Computed values

magnesium- and hafnium-codoped wurtzite GaN, with 8.33% and 8.33% of cation sites occupied, respectively, stress-free, one Ga₄₀Mg₄Hf₄N₄₈ SQS, homogeneous ferroelectric reversal along the path through the layered-hexagonal nonpolar reference; DFT (PBEsol) (remark: not checked against measurements); ΔEsw (switching barrier): 322.4 meV per formula unit; ΔE between final and initial polarization states, E_final − E_initial, with dopants kept on their original sites: 3.2 meV per formula unit; Ps = ΔP/2 along the c axis: 126.4 μC/cm2
polar orthorhombic (Pca21) HfO2 with Ca on 3.12% of the cation sites and compensating vacancies on 1.56% of the O sites, (001) film at +2% biaxial strain, one quasi-random Hf31CaO63 cell, uniform polarization reversal with oxygen crossing the cation planes, through Pbcm; DFT (PBEsol) (remark: not checked against measurements); ΔEsw (switching barrier): 168.1 meV per formula unit; ΔE between final and initial polarization states, E_final − E_initial, with dopants kept on their original sites: -0.1 meV per formula unit; Ps = ΔP/2 along the c axis: 68.7 μC/cm2
polar orthorhombic (Pca21) Hf0.5Zr0.5O2, (001) film at -2% biaxial strain, one quasi-random Hf16Zr16O64 cell, uniform polarization reversal with the polar and spacer layers swapping roles; DFT (PBEsol) (remark: not checked against measurements); ΔEsw (switching barrier): 61.1 meV per formula unit; Ps = ΔP/2 along the c axis: 60.7 μC/cm2
polar o-HfO₂ co-doped on the cation sublattice with Gd (3.12%) and Ta (3.12%), σ = 0, Hf₃₀GdTaO₆₄ SQS (one configuration), lowest path found for P reversal of 32 f.u., no constraint on the path; DFT-LDA (remark: not checked against measurements); ΔEsw (switching barrier): 57.7 meV per formula unit
Hf₀.₅Zr₀.₅O₂:Sc (Pca2₁, 6.25% cation-site substitution, 1.56% of O sites vacant for charge balance), film orientation (001), +1% biaxial strain, single quasi-random Hf₁₅Zr₁₅Sc₂O₆₃ supercell, lowest unconstrained path located for switching 32 formula units; DFT-LDA (remark: not checked against measurements; the path passes a structure below both polar states); ΔEsw (switching barrier): 30.7 meV per formula unit
Al₀.₆₇Sc₀.₃₃N (wurtzite), B content 16.7% of cation sites, film orientation (0001), +2% biaxial strain, single quasi-random Al₂₄Sc₁₆B₈N₄₈ supercell, lowest unconstrained path located for switching 48 formula units; r2SCAN+rVV10 (remark: not checked against measurements); ΔEsw (switching barrier): 63.5 meV per formula unit
Hf₀.₅Zr₀.₅O₂:Lu (Pca2₁, 12.5% cation-site substitution, 3.12% of O sites vacant for charge balance), zero stress, one Hf₁₄Zr₁₄Lu₄O₆₂ SQS supercell, coherent switching path through the t-phase; r2SCAN+rVV10 (remark: not checked against measurements); ΔEsw (switching barrier): 27.0 meV per formula unit; ΔE between final and initial polarization states, E_final − E_initial, with dopants kept on their original sites: 25.7 meV per formula unit; Ps = ΔP/2 along the c axis: 37.4 μC/cm2
HfO₂:Ce (Pca2₁, Ce on 25% of cation sites), zero stress, one Hf₂₄Ce₈O₆₄ SQS supercell, coherent switching path through the t-phase; DFT-LDA (remark: not checked against measurements; the tetragonal structure is distorted); ΔEsw (switching barrier): 15.5 meV per formula unit; ΔE between final and initial polarization states, E_final − E_initial, with dopants kept on their original sites: -3.1 meV per formula unit; Ps = ΔP/2 along the c axis: 41.1 μC/cm2
calcium- and silicon-codoped wurtzite GaN, with 8.33% and 8.33% of cation sites occupied, respectively, stress-free, one Ga₄₀Ca₄Si₄N₄₈ SQS, homogeneous ferroelectric reversal along the path through the layered-hexagonal nonpolar reference; DFT (PBEsol) (remark: not checked against measurements); ΔEsw (switching barrier): 397.4 meV per formula unit; ΔE between final and initial polarization states, E_final − E_initial, with dopants kept on their original sites: 0.7 meV per formula unit; Ps = ΔP/2 along the c axis: 132.1 μC/cm2
Ga₀.₇₅Sc₀.₂₅N (wurtzite), Al content 8.33% of cation sites, σ = 0, Ga₃₂Sc₁₂Al₄N₄₈ SQS (one configuration), lowest path found for P reversal of 48 f.u., no constraint on the path; DFT (PBEsol) (remark: not checked against measurements); ΔEsw (switching barrier): 85.7 meV per formula unit
Al₀.₆₇Sc₀.₃₃N (wurtzite), Y content 4.17% of cation sites, stress-free, one Al₃₀Sc₁₆Y₂N₄₈ SQS, homogeneous ferroelectric reversal along the path through the layered-hexagonal nonpolar reference; DFT (PBEsol) (remark: not checked against measurements); ΔEsw (switching barrier): 57.7 meV per formula unit; ΔE between final and initial polarization states, E_final − E_initial, with dopants kept on their original sites: 1.6 meV per formula unit
zinc- and silicon-codoped wurtzite GaN, with 8.33% and 8.33% of cation sites occupied, respectively, σ = 0, Ga₄₀Zn₄Si₄N₄₈ SQS (one configuration), lowest path found for P reversal of 48 f.u., no constraint on the path; DFT (PBEsol) (remark: not checked against measurements); ΔEsw (switching barrier): 102.0 meV per formula unit
polar orthorhombic (Pca21) Hf0.5Zr0.5O2 with Cr on 6.25% of the cation sites and compensating vacancies on 1.56% of the O sites, stress-free, one quasi-random Hf15Zr15Cr2O63 cell, lowest unconstrained path found for polarization reversal in 32 formula units; r2SCAN meta-GGA (remark: not checked against measurements; the saddle is unconfirmed); ΔEsw (switching barrier): 38.8 meV per formula unit
AlN (wurtzite), Sc content 33.3% of cation sites, (0001)-oriented film at -1% epitaxial strain, biaxial, one Al₃₂Sc₁₆N₄₈ special quasirandom structure, uniform switching through the hexagonal layered (h-BN-type) phase; DFT-LDA (remark: not checked against measurements); ΔEsw (switching barrier): 246.0 meV per formula unit; ΔE between final and initial polarization states, E_final − E_initial, with dopants kept on their original sites: 1.3 meV per formula unit
polar orthorhombic (Pca21) Hf0.5Zr0.5O2 with Ga on 6.25% of the cation sites and compensating vacancies on 1.56% of the O sites, (111) film at +1% biaxial strain, one quasi-random Hf15Zr15Ga2O63 cell, uniform polarization reversal with oxygen crossing the cation planes, through Pbcm; HSE06 on r2SCAN+rVV10 geometries (remark: not checked against measurements); ΔEsw (switching barrier): 178.4 meV per formula unit
HfO₂:Ce (Pca2₁, Ce on 6.25% of cation sites), (111) thin film, in-plane biaxial strain 0%, one Hf₃₀Ce₂O₆₄ quasirandom supercell, homogeneous ferroelectric switching along the Pbcm path in which O²⁻ penetrates the cation planes; r2SCAN+rVV10 (remark: not checked against measurements); ΔEsw (switching barrier): 167.2 meV per formula unit; ΔE between final and initial polarization states, E_final − E_initial, with dopants kept on their original sites: -0.1 meV per formula unit; Ps = ΔP/2 along the c axis: 69.2 μC/cm2; spontaneous polarization along the film normal: 40.4 μC/cm2
w-ZnO, (0001) film with εxx = εyy = +3% in the film plane, all dipoles reversed together via the layered hexagonal structure; RPA@r2SCAN on r2SCAN+rVV10 geometries (remark: not checked against measurements); ΔEsw (switching barrier): 128.4 meV per formula unit
orthorhombic Pca2_1 ZrO₂ doped with Si on 6.25% of the cation sites, with uncompensated vacancies on 1.56% of the O sites, σ = 0, Zr₃₀Si₂O₆₃ SQS (one configuration), lowest path found for P reversal of 32 f.u., no constraint on the path; DFT-LDA (remark: not checked against measurements; the saddle is unconfirmed; a path that begins at a vacancy wasn't tried); ΔEsw (switching barrier): 93.9 meV per formula unit
polar orthorhombic (Pca21) Hf0.5Zr0.5O2 with Ti on 6.25% of the cation sites, (111) film at 0% biaxial strain, one quasi-random Hf15Zr15Ti2O64 cell, uniform polarization reversal with oxygen crossing the cation planes, through Pbcm; r2SCAN meta-GGA (remark: not checked against measurements); ΔEsw (switching barrier): 151.3 meV per formula unit; ΔE between final and initial polarization states, E_final − E_initial, with dopants kept on their original sites: 0.6 meV per formula unit; Ps = ΔP/2 along the c axis: 70.6 μC/cm2
ZrO₂:Ca (Pca2₁, 3.12% cation-site substitution, 1.56% of O sites vacant for charge balance), film orientation (001), +1% biaxial strain, single quasi-random Zr₃₁CaO₆₃ supercell, lowest unconstrained path located for switching 32 formula units; DFT-LDA (remark: not checked against measurements); ΔEsw (switching barrier): 29.1 meV per formula unit
Hf₀.₅Zr₀.₅O₂:Ge (Pca2₁, Ge on 6.25% of cation sites), (111) layer under equibiaxial strain of 0%, one Hf₁₅Zr₁₅Ge₂O₆₄ special quasi-random cell, domain-wall-free switching with interchange of spacer and polar sublayers; HSE06 on r2SCAN+rVV10 geometries (remark: not checked against measurements; may be too low, as this method's own top may lie elsewhere; another path to the same state is lower); ΔEsw (switching barrier): 22.3 meV per formula unit
wurtzite Al0.67Sc0.33N with Mg on 2.08% of the cation sites and Ti on 2.08% of the cation sites, stress-free, one quasi-random Al30Sc16TiMgN48 cell, lowest unconstrained path found for polarization reversal in 48 formula units; DFT-LDA (remark: not checked against measurements); ΔEsw (switching barrier): 26.6 meV per formula unit
polar orthorhombic (Pca21) HfO2, (001) film at +2% biaxial strain, uniform polarization reversal with the polar and spacer layers swapping roles; r2SCAN meta-GGA (remark: not checked against measurements); ΔEsw (switching barrier): 19.3 meV per formula unit; Ps = ΔP/2 along the c axis: 43.9 μC/cm2
polar orthorhombic (Pca21) Hf0.5Zr0.5O2 with Gd on 3.12% of the cation sites and F on 1.56% of the anion sites, stress-free, one quasi-random Zr16Hf15GdO63F cell, uniform polarization reversal through the tetragonal structure; HSE06 on r2SCAN+rVV10 geometries (remark: not checked against measurements); ΔEsw (switching barrier): 56.5 meV per formula unit
ZrO₂:Mg (Pca2₁, 3.12% cation-site substitution, 1.56% of O sites vacant for charge balance), film orientation (111), 0% biaxial strain, single quasi-random Zr₃₁MgO₆₃ supercell, lowest unconstrained path located for switching 32 formula units; DFT (PBEsol) (remark: not checked against measurements; its saddle is one of uniform reversal); ΔEsw (switching barrier): 28.0 meV per formula unit
polar orthorhombic (Pca21) ZrO2 with Al on 12.5% of the cation sites, Ti on 6.25% of the cation sites and compensating vacancies on 3.12% of the O sites, stress-free, one quasi-random Zr26Al4Ti2O62 cell, uniform polarization reversal with the polar and spacer layers swapping roles; DFT-LDA (remark: not checked against measurements); ΔEsw (switching barrier): 13.1 meV per formula unit; ΔE between final and initial polarization states, E_final − E_initial, with dopants kept on their original sites: -2.6 meV per formula unit; Ps = ΔP/2 along the c axis: 42.3 μC/cm2
zinc- and tantalum-codoped wurtzite AlN, with 4.17% and 2.08% of cation sites occupied, respectively, stress-free, one Al₄₅Zn₂TaN₄₈ SQS, homogeneous ferroelectric reversal along the path through the layered-hexagonal nonpolar reference; DFT-LDA (remark: not checked against measurements); ΔEsw (switching barrier): 180.5 meV per formula unit; ΔE between final and initial polarization states, E_final − E_initial, with dopants kept on their original sites: 1.5 meV per formula unit; Ps = ΔP/2 along the c axis: 134.5 μC/cm2
ZrO₂:Ge (Pca2₁, Ge on 6.25% of cation sites), (001) thin film, in-plane biaxial strain +2%, one Zr₃₀Ge₂O₆₄ quasirandom supercell, homogeneous ferroelectric switching along the Pbcm path in which O²⁻ penetrates the cation planes; r2SCAN+rVV10 (remark: not checked against measurements); ΔEsw (switching barrier): 186.6 meV per formula unit; ΔE between final and initial polarization states, E_final − E_initial, with dopants kept on their original sites: 0.2 meV per formula unit; Ps = ΔP/2 along the c axis: 80.9 μC/cm2
polar o-HfO₂ co-doped on the cation sublattice with Al (3.12%) and Nb (3.12%), fully relaxed, one Hf₃₀AlNbO₆₄ SQS, uniform shift-across (SA) switching path through Pbcm, O passing through the cation planes; DFT-LDA (remark: not checked against measurements); ΔEsw (switching barrier): 156.3 meV per formula unit; ΔE between final and initial polarization states, E_final − E_initial, with dopants kept on their original sites: -1.6 meV per formula unit; Ps = ΔP/2 along the c axis: 69.6 μC/cm2
wurtzite GaN with B on 16.7% of the cation sites, (0001) film at 0% biaxial strain, one quasi-random Ga40B8N48 cell, lowest unconstrained path found for polarization reversal in 48 formula units; DFT (PBEsol) (remark: not checked against measurements); ΔEsw (switching barrier): 108.3 meV per formula unit
wurtzite Al0.75Sc0.25N with Y on 8.33% of the cation sites, (0001) film at -2% biaxial strain, one quasi-random Al32Sc12Y4N48 cell, lowest unconstrained path found for polarization reversal in 48 formula units; DFT (PBEsol) (remark: not checked against measurements); ΔEsw (switching barrier): 67.9 meV per formula unit
polar orthorhombic (Pca21) Hf0.5Zr0.5O2 with La on 6.25% of the cation sites, Sc on 6.25% of the cation sites and compensating vacancies on 3.12% of the O sites, stress-free, one quasi-random Hf14Zr14La2Sc2O62 cell, uniform polarization reversal with oxygen crossing the cation planes, through Pbcm; HSE06 on r2SCAN+rVV10 geometries (remark: not checked against measurements; the polar phase is strongly distorted); ΔEsw (switching barrier): 168.4 meV per formula unit